Calculated properties

Crystal	Symmetry	Method	Remark	Mixing enthalpy with respect to Pbam Ca2SnO4 and Pbam Ca2SnS4 [meV/atom]
Ca2SnS2O2	Pbam	GAM	doubtful: it includes the strain energy of another functional's geometry	170.7